Simulation summary

When a single Fe adatom on Ag(111) is calculated with r2SCAN+rVV10, the distance to the nearest Ag atom (at the easiest hop's saddle) is 2.53 Å, the height above the clean surface's outermost atom (at the easiest hop's saddle) is 1.89 Å, the Bader charge (at the easiest hop's saddle) is 0.35 e and the magnitude of its Hirshfeld spin moment (at the easiest hop's saddle) is 3.40 μB. When a single Cu adatom on one layer of pseudomorphic Ag on Pt(111) is calculated with DFT (PBEsol) (remark: the added element's arrangement is assumed), the distance to the nearest Ag atom (at the easiest hop's saddle) is 2.45 Å, the height above the clean surface's outermost atom (at the easiest hop's saddle) is 1.90 Å, the Bader charge (at the easiest hop's saddle) is 0.11 e and the magnitude of its Hirshfeld spin moment (at the easiest hop's saddle) is 0.00 μB. We ran r2SCAN+rVV10 on a single Ru adatom on one layer of pseudomorphic Ag on Ru(0001) (remark: the added element's arrangement is assumed) and found that its distance to the nearest Ag atom (at its lowest site) is 2.68 Å, its height above the clean surface's outermost atom (at its lowest site) is 2.13 Å, its Bader charge (at its lowest site) is 0.19 e, its magnitude of its Hirshfeld spin moment (at its lowest site) is 2.86 μB and its energy in the hcp hollow less that in the fcc hollow is 0.019 eV. We ran r2SCAN+rVV10 on a single Ru adatom on two layers of pseudomorphic Ag on Mo(110) (remark: the added element's arrangement is assumed) and found that its distance to the nearest Ag atom (at the easiest hop's saddle) is 2.63 Å, its height above the clean surface's outermost atom (at the easiest hop's saddle) is 2.05 Å, its Bader charge (at the easiest hop's saddle) is 0.15 e and its magnitude of its Hirshfeld spin moment (at the easiest hop's saddle) is 2.85 μB.